Computed values

compound  symmetry  method  result
SnCl4·5H2O  C2/c  r2SCAN+rVV10  incompressibility 19 GPa
lanthanum palladium gold silicide (La2Pd3AuSi4)  P-4m2, no. 115  DFT-r2SCAN  interband ε_2 at 0.5 eV 51; interband ε_2 at 0.75 eV 32; interband ε_2 at 1 eV 22; interband ε_2 at 1.25 eV 22; interband ε_2 at 1.5 eV 17; interband ε_2 at 2 eV 14